Relaxed structures from a DFT study of these cases, among others:
- the reaction 1/2 S2(g) → S(surface) on initially bare Ag(111), after adsorbing 1.2 S per nm²
- the reaction S(g) → S(surface) on initially bare Ag(111), after adsorbing 1.2 S per nm²
- the reaction H2S(g) → S(surface) + H2(g) on initially bare Ag(111), after adsorbing 1.2 S per nm²
- the removal of one surface atom as Ag(g) on initially bare Ag(111), after adsorbing 1.2 S per nm²
- the removal of one surface atom as Ag(g) on bare Ag(111)
- the reaction 1/2 S2(g) → S(surface) on initially bare Ag(111), after adsorbing 3.5 S per nm²
- the reaction S(g) → S(surface) on initially bare Ag(111), after adsorbing 3.5 S per nm²
- the reaction H2S(g) → S(surface) + H2(g) on initially bare Ag(111), after adsorbing 3.5 S per nm²

They can include metastable forms and reference structures, such as a clean host or a free molecule. Learned potentials proposed many of the starting structures, and made any amorphous part.

The surface at one coverage (Ag60S), relaxed in r2SCAN+rVV10 with the first 24 atoms held:
61
Lattice="9.9855 0 0 -4.9928 8.6477 0 0 0 29" pbc="T T F"
Ag 3.329 0 2
Ag 8.321 0 2
Ag 0.832 1.441 2
Ag 5.825 1.441 2
Ag -1.664 2.883 2
Ag 3.329 2.883 2
Ag 0.832 4.324 2
Ag 5.825 4.324 2
Ag -1.664 5.765 2
Ag 3.329 5.765 2
Ag -4.161 7.206 2
Ag 0.832 7.206 2
Ag 1.664 0 4.354
Ag 6.657 0 4.354
Ag -0.832 1.441 4.354
Ag 4.161 1.441 4.354
Ag 1.664 2.883 4.354
Ag 6.657 2.883 4.354
Ag -0.832 4.324 4.354
Ag 4.161 4.324 4.354
Ag -3.329 5.765 4.354
Ag 1.664 5.765 4.354
Ag -0.832 7.206 4.354
Ag 4.161 7.206 4.354
Ag 2.494 1.437 6.699
Ag 7.487 1.425 6.701
Ag -0.004 2.872 6.699
Ag 4.988 2.875 6.688
Ag 2.492 4.316 6.688
Ag 7.481 4.314 6.686
Ag -0.014 5.755 6.701
Ag 4.987 5.755 6.691
Ag -2.504 7.195 6.686
Ag 2.492 7.195 6.686
Ag -0.007 8.639 6.699
Ag 4.987 8.635 6.686
Ag 0.814 1.408 9.02
Ag 5.807 1.434 9.019
Ag 3.323 2.874 9.046
Ag 8.3 2.874 9.019
Ag 0.834 4.305 9.019
Ag 5.806 4.314 9.045
Ag -1.694 5.744 9.048
Ag 3.329 5.744 9.045
Ag 0.835 7.185 9.02
Ag 5.806 7.175 9.045
Ag -1.685 8.616 9.02
Ag 3.325 8.612 9.048
Ag 6.621 0.007 11.358
Ag 4.136 1.385 11.36
Ag 9.127 1.456 11.359
Ag 1.625 2.834 11.36
Ag 6.646 2.857 11.362
Ag 4.089 4.203 11.418
Ag -0.81 4.298 11.357
Ag -3.229 5.747 11.422
Ag 1.646 5.745 11.362
Ag -0.809 7.192 11.359
Ag 4.093 7.285 11.422
Ag -3.339 8.633 11.364
S 4.975 5.737 13.091

The surface at one coverage (Ag60S3), relaxed in r2SCAN+rVV10 with the first 24 atoms held:
63
Lattice="9.9855 0 0 -4.9928 8.6477 0 0 0 29" pbc="T T F"
Ag 3.329 0 2
Ag 8.321 0 2
Ag 0.832 1.441 2
Ag 5.825 1.441 2
Ag -1.664 2.883 2
Ag 3.329 2.883 2
Ag 0.832 4.324 2
Ag 5.825 4.324 2
Ag -1.664 5.765 2
Ag 3.329 5.765 2
Ag -4.161 7.206 2
Ag 0.832 7.206 2
Ag 1.664 0 4.354
Ag 6.657 0 4.354
Ag -0.832 1.441 4.354
Ag 4.161 1.441 4.354
Ag 1.664 2.883 4.354
Ag 6.657 2.883 4.354
Ag -0.832 4.324 4.354
Ag 4.161 4.324 4.354
Ag -3.329 5.765 4.354
Ag 1.664 5.765 4.354
Ag -0.832 7.206 4.354
Ag 4.161 7.206 4.354
Ag 2.494 1.438 6.692
Ag 7.487 1.426 6.692
Ag -0.005 2.874 6.705
Ag 4.98 2.874 6.692
Ag 2.494 4.309 6.692
Ag 7.487 4.32 6.692
Ag -0.013 5.756 6.692
Ag 4.987 5.756 6.705
Ag -2.498 7.191 6.692
Ag 2.494 7.203 6.692
Ag -0.005 8.639 6.705
Ag 4.98 8.639 6.692
Ag 0.823 1.422 9.032
Ag 5.816 1.427 9.032
Ag 8.308 2.866 9.031
Ag 0.823 4.309 9.032
Ag 5.816 4.305 9.032
Ag 3.315 5.749 9.031
Ag 0.823 7.188 9.032
Ag 5.816 7.192 9.032
Ag -1.678 8.631 9.031
Ag 3.316 2.864 9.087
Ag -1.676 5.747 9.087
Ag 3.317 8.63 9.087
Ag 9.115 1.376 11.403
Ag 4.122 1.473 11.408
Ag 1.708 2.866 11.409
Ag 6.647 2.866 11.357
Ag 4.122 4.258 11.404
Ag -0.87 4.355 11.407
Ag -3.284 5.748 11.408
Ag 1.654 5.749 11.356
Ag -0.871 7.141 11.404
Ag 4.122 7.238 11.408
Ag -3.338 8.631 11.356
Ag 1.709 8.631 11.408
S -0.015 2.861 13.119
S 4.979 5.743 13.118
S -0.014 8.626 13.118

The surface at one coverage (Ag60S4), relaxed in r2SCAN+rVV10 with the first 24 atoms held:
64
Lattice="9.9855 0 0 -4.9928 8.6477 0 0 0 29" pbc="T T F"
Ag 3.329 0 2
Ag 8.321 0 2
Ag 0.832 1.441 2
Ag 5.825 1.441 2
Ag -1.664 2.883 2
Ag 3.329 2.883 2
Ag 0.832 4.324 2
Ag 5.825 4.324 2
Ag -1.664 5.765 2
Ag 3.329 5.765 2
Ag -4.161 7.206 2
Ag 0.832 7.206 2
Ag 1.664 0 4.354
Ag 6.657 0 4.354
Ag -0.832 1.441 4.354
Ag 4.161 1.441 4.354
Ag 1.664 2.883 4.354
Ag 6.657 2.883 4.354
Ag -0.832 4.324 4.354
Ag 4.161 4.324 4.354
Ag -3.329 5.765 4.354
Ag 1.664 5.765 4.354
Ag -0.832 7.206 4.354
Ag 4.161 7.206 4.354
Ag 2.486 1.432 6.71
Ag 7.476 1.435 6.703
Ag -0.004 2.885 6.692
Ag 4.984 2.868 6.71
Ag 2.489 4.321 6.713
Ag 7.484 4.318 6.693
Ag 0.007 5.76 6.716
Ag 4.988 5.758 6.723
Ag -2.503 7.206 6.694
Ag 2.496 7.187 6.703
Ag -0.003 8.642 6.698
Ag 4.996 8.637 6.702
Ag 8.317 2.858 9.036
Ag 5.825 4.304 9.014
Ag -1.661 5.766 9.024
Ag 3.324 8.609 9.027
Ag 5.822 1.412 9.085
Ag 0.804 1.451 9.064
Ag 3.287 2.87 9.052
Ag 0.81 4.319 9.111
Ag 3.313 5.75 9.104
Ag -4.155 7.205 9.086
Ag 0.835 7.21 9.07
Ag -1.66 8.646 9.058
Ag 9.087 1.412 11.338
Ag 4.253 1.434 11.425
S 6.442 3.122 11.364
Ag -0.976 4.173 11.421
Ag 4.152 4.315 11.408
Ag -3.309 5.772 11.404
Ag -0.853 7.24 11.386
Ag -3.266 8.617 11.395
Ag 1.64 8.608 11.432
Ag 1.601 2.94 11.457
Ag 1.763 5.744 11.49
Ag 4.226 7.159 11.469
S -0.09 5.688 13.085
S 2.667 1.675 13.327
S 3.294 8.547 13.332
Ag 0.464 0.839 13.667

The surface at one coverage (Ag60S6), relaxed in r2SCAN+rVV10 with the first 24 atoms held:
66
Lattice="9.9855 0 0 -4.9928 8.6477 0 0 0 29" pbc="T T F"
Ag 3.329 0 2
Ag 8.321 0 2
Ag 0.832 1.441 2
Ag 5.825 1.441 2
Ag -1.664 2.883 2
Ag 3.329 2.883 2
Ag 0.832 4.324 2
Ag 5.825 4.324 2
Ag -1.664 5.765 2
Ag 3.329 5.765 2
Ag -4.161 7.206 2
Ag 0.832 7.206 2
Ag 1.664 0 4.354
Ag 6.657 0 4.354
Ag -0.832 1.441 4.354
Ag 4.161 1.441 4.354
Ag 1.664 2.883 4.354
Ag 6.657 2.883 4.354
Ag -0.832 4.324 4.354
Ag 4.161 4.324 4.354
Ag -3.329 5.765 4.354
Ag 1.664 5.765 4.354
Ag -0.832 7.206 4.354
Ag 4.161 7.206 4.354
Ag 5.01 0.019 6.734
Ag 2.48 1.44 6.677
Ag 7.471 1.434 6.749
Ag -0.021 2.884 6.682
Ag 5.012 2.862 6.733
Ag -2.496 4.324 6.701
Ag 2.505 4.317 6.703
Ag 4.997 5.744 6.707
Ag 0.003 5.785 6.695
Ag -2.502 7.216 6.698
Ag 2.505 7.188 6.713
Ag 4.972 8.633 6.708
Ag 0.752 1.438 9.014
Ag 3.322 2.874 9.006
Ag 0.82 4.335 9.009
Ag -1.647 5.812 9.041
Ag -1.685 8.624 9.009
Ag -1.654 2.892 9.063
Ag 5.84 4.33 9.073
Ag 3.38 5.701 9.098
Ag 0.832 7.179 9.053
Ag 5.804 7.187 9.059
Ag 3.328 8.623 9.074
Ag 5.828 1.428 9.246
S 3.768 1.348 11.161
S 6.83 3.107 11.237
Ag 1.6 2.907 11.284
S 1.852 8.164 11.251
Ag 1.583 0.024 11.352
Ag -0.818 4.365 11.382
Ag 1.758 5.662 11.441
Ag -3.332 5.778 11.42
Ag 9.013 1.471 11.537
Ag 4.256 4.173 11.541
Ag 4.232 7.151 11.536
Ag -0.726 7.356 11.589
S -1.673 5.984 13.493
S 2.608 4.026 13.642
S 9.623 0.278 13.751
Ag 1.212 2.05 13.841
Ag 0.478 5.041 13.845
Ag -3.516 7.45 13.829

The surface at one coverage (Ag60S9), relaxed in r2SCAN+rVV10 with the first 24 atoms held:
69
Lattice="9.9855 0 0 -4.9928 8.6477 0 0 0 29" pbc="T T F"
Ag 3.329 0 2
Ag 8.321 0 2
Ag 0.832 1.441 2
Ag 5.825 1.441 2
Ag -1.664 2.883 2
Ag 3.329 2.883 2
Ag 0.832 4.324 2
Ag 5.825 4.324 2
Ag -1.664 5.765 2
Ag 3.329 5.765 2
Ag -4.161 7.206 2
Ag 0.832 7.206 2
Ag 1.664 0 4.354
Ag 6.657 0 4.354
Ag -0.832 1.441 4.354
Ag 4.161 1.441 4.354
Ag 1.664 2.883 4.354
Ag 6.657 2.883 4.354
Ag -0.832 4.324 4.354
Ag 4.161 4.324 4.354
Ag -3.329 5.765 4.354
Ag 1.664 5.765 4.354
Ag -0.832 7.206 4.354
Ag 4.161 7.206 4.354
Ag 2.498 1.431 6.68
Ag -0.027 2.88 6.717
Ag 4.99 2.883 6.686
Ag 2.502 4.341 6.706
Ag 7.468 4.304 6.708
Ag -0.005 5.775 6.654
Ag -2.5 7.196 6.691
Ag 2.52 7.205 6.706
Ag 0.008 8.641 6.679
Ag 4.992 8.642 6.691
Ag 7.521 1.455 6.75
Ag 4.965 5.742 6.754
Ag -1.624 5.776 8.949
Ag 5.861 1.474 8.965
S 0.982 3.993 9.034
Ag 0.81 7.175 8.951
Ag 5.796 7.18 8.987
Ag -1.664 8.612 9.004
Ag 8.294 0.001 9.102
Ag 0.789 1.378 9.067
Ag 3.372 2.885 9.053
Ag 5.822 4.345 9.139
Ag 8.311 2.841 9.287
Ag 3.362 5.728 9.277
S 4.355 1.203 11.06
S -2.244 4.67 11.115
S 2.109 7.161 11.142
S -3.808 8.493 11.184
Ag 1.379 3.181 11.321
Ag -0.16 6.068 11.461
Ag 6.893 1.202 11.578
Ag 5.26 6.176 11.604
Ag 4.391 3.561 11.657
Ag 9.341 0.273 12.627
Ag -1.136 3.076 12.708
Ag -1.804 8.26 12.695
Ag 2.442 5.367 12.844
S 1.22 3.301 13.741
S 4.851 4.87 13.797
Ag 6.236 2.904 13.86
Ag 0.821 8.211 13.942
Ag -2.973 5.919 13.963
S 7.706 1.035 14.214
Ag -0.027 5.284 14.264
S -1.201 7.267 14.877

The surface at one coverage (Ag60S12), relaxed in r2SCAN+rVV10 with the first 24 atoms held:
72
Lattice="9.9855 0 0 -4.9928 8.6477 0 0 0 29" pbc="T T F"
Ag 3.329 0 2
Ag 8.321 0 2
Ag 0.832 1.441 2
Ag 5.825 1.441 2
Ag -1.664 2.883 2
Ag 3.329 2.883 2
Ag 0.832 4.324 2
Ag 5.825 4.324 2
Ag -1.664 5.765 2
Ag 3.329 5.765 2
Ag -4.161 7.206 2
Ag 0.832 7.206 2
Ag 1.664 0 4.354
Ag 6.657 0 4.354
Ag -0.832 1.441 4.354
Ag 4.161 1.441 4.354
Ag 1.664 2.883 4.354
Ag 6.657 2.883 4.354
Ag -0.832 4.324 4.354
Ag 4.161 4.324 4.354
Ag -3.329 5.765 4.354
Ag 1.664 5.765 4.354
Ag -0.832 7.206 4.354
Ag 4.161 7.206 4.354
Ag -0.007 0.016 6.728
Ag 2.498 1.435 6.729
Ag 7.509 1.395 6.673
Ag 0.002 2.89 6.696
Ag 4.962 2.868 6.711
Ag 2.479 4.312 6.66
Ag 7.465 4.332 6.671
Ag -0.017 5.767 6.651
Ag 5.037 5.753 6.684
Ag 2.513 7.204 6.678
Ag -2.485 7.251 6.701
Ag 0.007 8.614 6.719
S 3.357 5.798 8.813
S 5.972 1.717 8.87
Ag 8.233 2.775 9.046
Ag -1.647 5.815 8.993
Ag 0.901 7.051 8.99
Ag -4.112 7.243 9.019
Ag 3.429 0.055 9.116
Ag 0.802 1.378 9.076
Ag 3.166 3.113 9.088
S 0.282 4.113 9.25
Ag 5.734 4.266 9.207
Ag 3.345 8.54 9.273
S 2.461 1.635 11.043
S -3.268 5.762 11.005
S -0.148 7.642 11.224
S 8.471 0.937 11.644
Ag 7.227 3.296 11.608
Ag 1.772 6.187 11.637
Ag 0.333 3.457 11.657
Ag 4.854 7.387 11.702
Ag 3.339 3.675 11.998
Ag 5.395 1.186 12.244
Ag -2.272 8.32 12.658
Ag -1.121 5.67 12.779
S 3.531 5.74 13.248
Ag 0.31 0.917 13.565
Ag 2.586 8.242 13.648
S 5.559 3.205 13.805
Ag 6.115 5.673 14.033
S 0.285 3.471 14.124
Ag 7.923 3.346 14.293
Ag 1.122 5.698 14.604
S -3.308 7.883 14.847
Ag 5.933 1.271 15.1
Ag -0.929 7.704 15.151
S 1.375 7.745 15.899
